Calculated properties

## 4H-SiC [P63mc], Mg on Si's site next to O on C's site, 4H polytype, charge -1, spin 1/2, on the hexagonal site of C and the quasi-cubic site of Si, about Cs symmetry, nucleus: C with 4 Si at 1.88 to 1.89 Å, 4.45 Å from the atom with the most spin, mean of 2 alike
HSE06 hybrid DFT results
¹³C hyperfine tensor eigenvalue with the smallest absolute value: 22.0 MHz
¹³C hyperfine tensor eigenvalue with the second-largest absolute value: 22.1 MHz
A(¹³C) principal value (largest in magnitude): 27.1 MHz
core-polarization contribution to the ¹³C isotropic hyperfine coupling constant: -1.31 MHz

## clean Ru(0001), band of the symmetric Si-C stretch of CH3 bonded to Ru and Si (one mode per cell) at the reacting site before the step Cl* + SiMe3* → SiMe3Cl (earlier: SiMe3Cl dissociates at its bond to Cl), 1.0 nm² cell
GGA-PBEsol results
avg. bond length (stretching bonds): 1.927 Å

## thermal ALD of Ni2Al3 on Al-terminated Ni2Al3(10-11) from Ni(EtCp)2, then AlCl3, then H2, doses: 10 Pa for 2 s then 100 Pa for 10 s then 100 Pa for 10 s, with 5 s purges
a mean-field microkinetic model on optB88-vdW//rev-vdW-DF2 (worse than guessing on published processes) results
remark: this model missed its lab check; the model has no sink for the precursor's carbon, so any that stays limits growth; no growth of Ni2Al3, with solid C favoured; that may be false, as this functional puts deposition too far uphill
net Al deposition per ALD cycle at 100 °C: 0.00 atoms/nm²
net Ni deposition per ALD cycle at 100 °C: 0.00 atoms/nm²
net Al deposition per ALD cycle at 200 °C: 0.00 atoms/nm²
net Ni deposition per ALD cycle at 200 °C: 0.00 atoms/nm²

## In-Ga-Zn oxide (amorphous, 1:3:6 metal atomic ratio), metal atom (of those within 4 Å) whose 1s level changes most at interstitial H (charge +1)
LAK ΔSCF on r2SCAN geometries results
remark: not checked against measurements; a learned potential made the glass; some sites aren't minima in HSE06; some sites include a lasting rearrangement of the glass
1σ spread of the Zn 2p core-level binding-energy shift over 22 sites where that atom is Zn: 0.40 eV